Calculated properties

Ni5AuIn2 (I4/mmm) (keeping the CoNi5In2 lattice) was studied in HSE06 (remark: doubtful: it relaxed to a cell whose proportions differ from the given one's by over 8%), where its mean density of states in a window of roughly ±0.2 eV centred on E_F equals 0.196 states/eV per atom, its electron spin polarization in an energy window around E_F equals 26.06 %, its Voigt–Reuss–Hill shear modulus equals 43.33 GPa, its VRH-averaged elastic modulus E equals 119.4 GPa, its elastic tensor component C11 equals 282.8 GPa and its elastic tensor component C12 equals 65.57 GPa.